DFT results

HfZr2TiN4 (Pmm2) by PET-OMat-S (machine-learned potential) -> Voigt–Reuss–Hill shear modulus 134.9 GPa, Hill Young's modulus EH 341.2 GPa, VRH Poisson's ratio 0.265, polycrystalline longitudinal sound velocity 7.075 km s⁻¹, polycrystalline transverse sound velocity 4.001 km s⁻¹, Debye temperature (elastic) 587.7 K
HfAuLi2 (F-43m) by SevenNet-l3i5 (machine-learned potential) -> Voigt–Reuss–Hill shear modulus 14.56 GPa, Hill Young's modulus EH 41.23 GPa, elastic stiffness constant C11 97.52 GPa, elastic stiffness constant C12 74.10 GPa, elastic stiffness constant C44 16.84 GPa, VRH Poisson's ratio 0.416
Ge5S4Te (R-3m) by GGA-PBEsol -> Voigt–Reuss–Hill shear modulus 49.46 GPa, Hill Young's modulus EH 119.4 GPa, elastic stiffness constant C11 130.3 GPa, elastic stiffness constant C12 30.22 GPa, elastic stiffness constant C13 45.63 GPa, elastic stiffness constant C33 108.0 GPa
Ta4Nb3 (I4/mmm) by MACE-MPA-0 (machine-learned potential) -> Voigt–Reuss–Hill shear modulus 23.09 GPa, Hill Young's modulus EH 66.39 GPa, elastic stiffness constant C11 232.5 GPa, elastic stiffness constant C12 151.6 GPa, elastic stiffness constant C13 150.8 GPa, elastic stiffness constant C33 232.1 GPa
Ti3PtB4 (Pmmm) by PET-OMat-S (machine-learned potential) -> Voigt–Reuss–Hill shear modulus 162.4 GPa, Hill Young's modulus EH 392.0 GPa, VRH Poisson's ratio 0.207, polycrystalline longitudinal sound velocity 7.572 km s⁻¹, polycrystalline transverse sound velocity 4.601 km s⁻¹, Debye temperature (elastic) 694.8 K
KBaAs (P6_3/mmc) by PET-OMat-S (machine-learned potential) -> Voigt–Reuss–Hill shear modulus 13.58 GPa, Hill Young's modulus EH 34.53 GPa, elastic stiffness constant C11 43.45 GPa, elastic stiffness constant C12 26.73 GPa, elastic stiffness constant C13 12.28 GPa, elastic stiffness constant C33 39.88 GPa
Ta2Ag3Pd (Pm) by SevenNet-0 (machine-learned potential) -> Voigt–Reuss–Hill shear modulus 36.61 GPa, Hill Young's modulus EH 101.3 GPa, ω_max(Γ) of the simulation cell 178.2 cm⁻¹, ΔE_mix vs. Cmcm TaPd2 and Cmcm TaAg2 12.58 meV atom⁻¹, VRH Poisson's ratio 0.384, polycrystalline longitudinal sound velocity 3.913 km s⁻¹
MgZn5O6 (P31m) by PET-OMAD-S (machine-learned potential) -> Voigt–Reuss–Hill shear modulus 39.84 GPa, Hill Young's modulus EH 109.0 GPa, ω_max(Γ) of the simulation cell 532.1 cm⁻¹, ΔE_mix vs. P63mc ZnO and P63mc MgO -3.597 meV atom⁻¹, VRH Poisson's ratio 0.368, polycrystalline longitudinal sound velocity 6.043 km s⁻¹
Mg2Zn4SeTe5 (P3m1) by PET-OMAD-S (machine-learned potential) -> Voigt–Reuss–Hill shear modulus 17.93 GPa, Hill Young's modulus EH 47.40 GPa, elastic stiffness constant C11 72.04 GPa, elastic stiffness constant C12 30.50 GPa, elastic stiffness constant C13 27.97 GPa, elastic stiffness constant C33 83.47 GPa
Hf3NbC2N2 (Cmmm) by PET-OMat-S (machine-learned potential) -> Voigt–Reuss–Hill shear modulus 170.5 GPa, Hill Young's modulus EH 418.2 GPa, VRH Poisson's ratio 0.226, polycrystalline longitudinal sound velocity 6.367 km s⁻¹, polycrystalline transverse sound velocity 3.788 km s⁻¹, Debye temperature (elastic) 547.2 K
GaAlAsSb (P3m1) by GGA-PBEsol -> Voigt–Reuss–Hill shear modulus 34.06 GPa, Hill Young's modulus EH 86.11 GPa, elastic stiffness constant C11 112.2 GPa, elastic stiffness constant C12 40.72 GPa, elastic stiffness constant C13 28.29 GPa
TiIrNiZn (I-4m2) by SevenNet-l3i5 (machine-learned potential) -> Voigt–Reuss–Hill shear modulus 41.89 GPa, Hill Young's modulus EH 117.1 GPa, elastic stiffness constant C11 224.6 GPa, elastic stiffness constant C12 146.0 GPa, elastic stiffness constant C13 196.2 GPa, elastic stiffness constant C33 247.3 GPa
RbLi2SbBr6 (R-3) by vdW-DF-cx -> Voigt–Reuss–Hill shear modulus 8.03 GPa, Hill Young's modulus EH 20.72 GPa, elastic stiffness constant C11 33.85 GPa, elastic stiffness constant C12 12.31 GPa, elastic stiffness constant C13 9.40 GPa
Ca2RuPt3 (R-3m) by PET-OMat-S (machine-learned potential) -> Voigt–Reuss–Hill shear modulus 57.76 GPa, Hill Young's modulus EH 150.8 GPa, ω_max(Γ) of the simulation cell 225.0 cm⁻¹, VRH Poisson's ratio 0.306, polycrystalline longitudinal sound velocity 4.266 km s⁻¹, polycrystalline transverse sound velocity 2.257 km s⁻¹
ZnCN2 (R-3m) by PET-MAD-S 1.6 (machine-learned potential) -> Voigt–Reuss–Hill shear modulus 34.76 GPa, Hill Young's modulus EH 95.00 GPa, elastic stiffness constant C11 150.3 GPa, elastic stiffness constant C12 70.35 GPa, elastic stiffness constant C13 84.82 GPa, elastic stiffness constant C33 381.9 GPa
Sc2NbVO7 (Cm) by GGA-PBEsol -> Voigt–Reuss–Hill shear modulus 44.48 GPa, Hill Young's modulus EH 119.5 GPa, ω_max(Γ) of the simulation cell 816.5 cm⁻¹, maximum local spin moment 1.263 μB, VRH Poisson's ratio 0.344, polycrystalline longitudinal sound velocity 6.885 km s⁻¹
Hf2TiRu3Al6 (Imm2) by PET-MAD-S 1.6 (machine-learned potential) -> Voigt–Reuss–Hill shear modulus 51.34 GPa, Hill Young's modulus EH 139.3 GPa, ω_max(Γ) of the simulation cell 378.4 cm⁻¹, ΔE_mix vs. F-43m TiRuAl2 and F-43m HfRuAl2 -4.709 meV atom⁻¹, VRH Poisson's ratio 0.356, polycrystalline longitudinal sound velocity 5.412 km s⁻¹
NaBeAs (P-6m2) by PET-OMAD-S (machine-learned potential) -> Voigt–Reuss–Hill shear modulus 29.01 GPa, Hill Young's modulus EH 70.32 GPa, elastic stiffness constant C11 144.2 GPa, elastic stiffness constant C12 29.89 GPa, elastic stiffness constant C13 3.41 GPa, elastic stiffness constant C33 54.50 GPa
MgHf4InC2 (P-6m2) by SevenNet-0 (machine-learned potential) -> Voigt–Reuss–Hill shear modulus 38.86 GPa, Hill Young's modulus EH 103.8 GPa, elastic stiffness constant C11 183.8 GPa, elastic stiffness constant C12 77.71 GPa, elastic stiffness constant C13 72.24 GPa, elastic stiffness constant C33 142.8 GPa
V3Nb (P4/mmm) by SevenNet-l3i5 (machine-learned potential) -> Voigt–Reuss–Hill shear modulus 40.75 GPa, Hill Young's modulus EH 113.7 GPa, elastic stiffness constant C11 230.6 GPa, elastic stiffness constant C12 164.9 GPa, elastic stiffness constant C13 143.4 GPa, elastic stiffness constant C33 254.1 GPa
Ti2NiSi (P4/mmm) by SevenNet-l3i5 (machine-learned potential) -> Voigt–Reuss–Hill shear modulus 52.91 GPa, Hill Young's modulus EH 142.6 GPa, elastic stiffness constant C11 184.3 GPa, elastic stiffness constant C12 112.6 GPa, elastic stiffness constant C13 148.8 GPa, elastic stiffness constant C33 274.5 GPa
BeCdSSe (Pmm2) by PET-OMAD-S (machine-learned potential) -> Voigt–Reuss–Hill shear modulus 28.94 GPa, Hill Young's modulus EH 76.01 GPa, VRH Poisson's ratio 0.313, polycrystalline longitudinal sound velocity 4.740 km s⁻¹, polycrystalline transverse sound velocity 2.472 km s⁻¹, Debye temperature (elastic) 301.5 K
Sn2GeSiO8 (Cmmm) by PET-OMAD-S (machine-learned potential) -> Voigt–Reuss–Hill shear modulus 115.4 GPa, Hill Young's modulus EH 294.9 GPa, VRH Poisson's ratio 0.278, polycrystalline longitudinal sound velocity 7.752 km s⁻¹, polycrystalline transverse sound velocity 4.302 km s⁻¹, Debye temperature (elastic) 654.8 K
Hg2ZnSeTe2 (I-4m2) by PBEsol+D3 -> Voigt–Reuss–Hill shear modulus 14.95 GPa, Hill Young's modulus EH 40.92 GPa, elastic stiffness constant C11 77.38 GPa, elastic stiffness constant C12 33.00 GPa, elastic stiffness constant C13 45.75 GPa, elastic stiffness constant C33 63.48 GPa